Computed values

AlSb (space group F-43m), (110) surface, 10.9 Å film by CHGNet 0.3.0+D3(BJ) (machine-learned potential) -> specific surface energy 0.5 J m-2